{"compound": "gas-phase dissociative ionization e⁻ + GeMe3(NH2) → GeMe2(NH2)⁺ + CH3 + 2 e⁻", "method": "ωB97M-V//ωB97X-D3(BJ)", "remark": "not checked against measurements", "thermodynamic threshold energy at 0 K [eV]": 9.24}
{"compound": "gas-phase reaction Sn(NEt2)4 + HF → SnF(NEt2)3 + HNEt2", "method": "transition-state theory on r²SCAN-D4//PBE0-D3(BJ)", "remark": "not checked against measurements; the reactants first form a complex; the barrier from the reactants' complex may be much higher; at the collision or kT/h limit", "log10 of the pseudo-first-order rate constant in s⁻¹ at 100 Pa of co-reactant and 300 °C": 6.9}